{"formula": "gas-phase reaction Bi(NHtBu)3 → Bi(NHtBu)2 + NHtBu", "xc": "PBE0-D3(BJ)", "Bi-N distance to the leaving ligand in the reactant [Å]": 2.138, "total Wiberg-Mayer bond order to the leaving ligand": 0.84, "relaxed force constant of the bond that breaks [N/m]": 209, "Bader charge on the leaving ligand in the reactant [e]": -0.47, "electronic dissociation energy to unrelaxed fragments [kJ/mol]": 243}
{"formula": "gas-phase reaction Bi(hmds)3 → Bi(hmds)2 + hmds", "case": "hmds: bis(trimethylsilyl)amido", "xc": "PBE0-D3(BJ)", "Bi-N distance to the leaving ligand in the reactant [Å]": 2.183, "total Wiberg-Mayer bond order to the leaving ligand": 0.77, "relaxed force constant of the bond that breaks [N/m]": 180, "Bader charge on the leaving ligand in the reactant [e]": -0.54, "electronic dissociation energy to unrelaxed fragments [kJ/mol]": 308}
{"formula": "gas-phase reaction Bi(NMe2) → Bi + NMe2", "xc": "PBE0-D3(BJ)", "remark": "a ground state's spin is unsure", "Bi-N distance to the leaving ligand in the reactant [Å]": 2.121, "total Wiberg-Mayer bond order to the leaving ligand": 1.02, "relaxed force constant of the bond that breaks [N/m]": 234, "Bader charge on the leaving ligand in the reactant [e]": -0.44, "electronic dissociation energy to unrelaxed fragments [kJ/mol]": 157}